Calculations on gaseous ZnEt(OtBu) (name: (tert-butoxo)(ethyl)zinc) with r2SCAN-D4//ωB97X-D3(BJ) (remark: not checked against measurements) yield a vertical ionization energy of 8.66 eV and an adiabatic ionization energy of 8.41 eV.

Calculations on gaseous MePO3H2 (name: methylphosphonic acid) with B2GP-PLYP-D3(BJ)//ωB97X-D3(BJ) yield a vertical ionization energy of 11.11 eV.

With PBE0-D3(BJ)//ωB97X-D3(BJ), we obtain for gaseous SiH2ClBr (name: bromochlorosilane) a vertical ionization energy of 10.80 eV and an adiabatic ionization energy of 10.54 eV.

With r2SCAN-D4//ωB97X-D3(BJ), we obtain for gaseous SiH3(NEtMe) (name: (ethylmethylamino)silane) (remark: not checked against measurements) a vertical ionization energy of 8.11 eV and an adiabatic ionization energy of 7.71 eV.

Calculations on gaseous CH3C≡CH (name: propyne) with ωB97M-V//ωB97X-D3(BJ) yield a vertical ionization energy of 10.31 eV and an adiabatic ionization energy of 10.05 eV.

Calculations on gaseous AgMe (name: methylsilver) with r2SCAN-D4//ωB97X-D3(BJ) (remark: not checked against measurements) yield a vertical ionization energy of 8.50 eV, an adiabatic ionization energy of 8.26 eV, a vertical electron affinity of 0.52 eV, an adiabatic electron affinity of 0.58 eV and an anion vertical detachment energy of 0.60 eV.

With B2GP-PLYP-D3(BJ)//ωB97X-D3(BJ), we obtain for gaseous TiI (name: titanium monoiodide) a vertical ionization energy of 6.85 eV.

With CCSD(T)//ωB97X-D3(BJ), we obtain for gaseous GaH2(NH3) (name: amminedihydridogallium) (remark: not checked against measurements) a vertical ionization energy of 6.57 eV, an adiabatic ionization energy of 5.58 eV, an adiabatic electron affinity (the anion is in loosely held pieces) of 0.74 eV and an anion vertical detachment energy (the anion is in loosely held pieces) of 1.79 eV.